{"compound": "α-cristobalite SiO2(101) with 4.9 Si-CH3 per nm²", "system": "C atom (in CHF2; bonded to H and 2 F, and to C of the surface) of reacted CF2 (turned into CHF2 (with H from the slab, on C)), coverage 0.61 per nm²", "method": "HSE06 ΔSCF on r2SCAN+rVV10 geometries", "remark": "its lab check passed, but had no case like this; other products may be lower", "C 1s BE (vs. E_vac of the adsorbate-free surface, one-point calibration to experiment) [eV]": 294.72}
{"compound": "fluorinated m-HfO2(-111) slab with 18.3 F atoms per nm² of surface", "system": "C atom (bonded to 3 H and Al; one of 2 alike) of intact adsorbed AlMe3, adsorption density 0.76 nm⁻²", "method": "PBEsol ΔSCF on r2SCAN+rVV10 geometries", "remark": "its lab check passed, but had no case like this; the surface is metastable, as it has a lower form; partly dissociated, with a bond stretched by over 18%; at best metastable, as a reacted form is lower; a bond of the surface opens", "C 1s BE (vs. E_vac of the adsorbate-free surface, one-point calibration to experiment) [eV]": 289.71}